Calculated properties

When hafnium(IV) oxide in P42/nmc, #137 is calculated with revTPSS, the energy relative to the P21/c phase is 44.58 meV per atom. When zirconium(IV) selenide in P42/nmc, #137 is calculated with GFN1-xTB (tight binding), the energy relative to the P21/c phase is 78.64 meV per atom. We ran GGA-PBEsol on anatase TiO2 in I41/amd and found that its energy relative to the P21/c phase is -25.48 meV per atom. We ran PBE+D3(BJ) on RbH2PO4 in I-42d (remark: doubtful: it includes the strain energy of another functional's geometry) and found that its energy relative to the P21/c phase is -2.56 meV per atom. When zirconium disulphide in I41/amd, #141 is calculated with PET-OMat-S (machine-learned potential) (remark: doubtful: it includes the strain energy of another functional's geometry), the energy relative to the P21/c phase is 34.92 meV per atom. When CuCl2 in P4/mmm is calculated with r2SCAN meta-GGA (remark: doubtful: it includes the strain energy of another functional's geometry), the energy relative to the P21/c phase is 194.7 meV per atom. We ran AM05 on anatase-type zirconium(IV) oxide in I41/amd, #141 (remark: doubtful: it includes the strain energy of another functional's geometry) and found that its energy relative to the P21/c phase is 29.29 meV per atom.